Task: estimate the r2SCAN meta-GGA result for a-Al-Ta-Si-Sc-O (cation ratio Al:Ta:Si:Sc = 66:14:13:7) (remark: a learned potential made the glass).
Answer: ΔE$_{form}$ -3.113 eV per atom

Task: estimate the r2SCAN meta-GGA result for amorphous Al53Si35Sr12 oxynitride with 15% N (remark: a learned potential made the glass).
Answer: ΔE$_{form}$ -2.789 eV per atom

Task: estimate the r2SCAN meta-GGA result for a-Al-Sc-Si-Sr-O (cation ratio Al:Sc:Si:Sr = 59:20:16:5) (remark: a learned potential made the glass).
Answer: ΔE$_{form}$ -3.221 eV per atom

Q: What does r2SCAN+D3 give for amorphous Si19Ge6Te40.5Se34.5 (remark: a learned potential made the glass)?
A: The ΔE$_{form}$ is -0.139 eV per atom.

Q: What does r2SCAN meta-GGA give for amorphous Mg/Ti-doped SiO$_2$ (17 cation % Mg and 7 cation % Ti) (remark: a learned potential made the glass)?
A: The ΔE$_{form}$ is -2.923 eV per atom.

Task: estimate the r2SCAN meta-GGA result for a-Si$_{35.6}$Al$_{1.9}$O$_{39.4}$N$_{23.1}$ (remark: a learned potential made the glass).
Answer: ΔE$_{form}$ -2.112 eV per atom

Q: What does r2SCAN meta-GGA give for a-Si-Sr-Mg-O (cation ratio Si:Sr:Mg = 57:26:17) (remark: a learned potential made the glass)?
A: The ΔE$_{form}$ is -3.047 eV per atom.

Q: What does r2SCAN meta-GGA give for a-Si$_{30.7}$Mg$_5$O$_{60.5}$N$_{3.9}$ (remark: a learned potential made the glass)?
A: The ΔE$_{form}$ is -2.767 eV per atom.

Q: What does r2SCAN+D3 give for amorphous germanium-antimony-tellurium-selenium (19 at.% Ge, 5 at.% Sb, 66.9 at.% Te and 9.1 at.% Se) (remark: a learned potential made the glass)?
A: The ΔE$_{form}$ is 0.031 eV per atom.

Task: estimate the r2SCAN meta-GGA result for amorphous Si87La13 oxide (remark: a learned potential made the glass).
Answer: ΔE$_{form}$ -3.018 eV per atom

Q: What does r2SCAN meta-GGA give for a-La$_{23.4}$Si$_{16.3}$O$_{45.9}$N$_{14.5}$ (remark: a learned potential made the glass)?
A: The ΔE$_{form}$ is -2.918 eV per atom.

Q: What does r2SCAN meta-GGA give for amorphous Si69Al31 oxynitride with 26% N (remark: a learned potential made the glass)?
A: The ΔE$_{form}$ is -2.413 eV per atom.

Task: estimate the r2SCAN+D3 result for amorphous germanium-antimony-sulfur (29 at.% Ge, 9 at.% Sb and 62 at.% S) (remark: a learned potential made the glass).
Answer: ΔE$_{form}$ -0.260 eV per atom

Q: What does r2SCAN meta-GGA give for amorphous Si68Al32 oxynitride with 32% N (remark: a learned potential made the glass)?
A: The ΔE$_{form}$ is -2.293 eV per atom.

Q: What does r2SCAN+D3 give for amorphous Ge23Sb15Se43.4S18.6 (remark: a learned potential made the glass)?
A: The ΔE$_{form}$ is -0.216 eV per atom.

Q: What does r2SCAN meta-GGA give for amorphous Sr/Ta-doped SiO$_2$ (13 cation % Sr and 6 cation % Ta) (remark: a learned potential made the glass)?
A: The ΔE$_{form}$ is -2.973 eV per atom.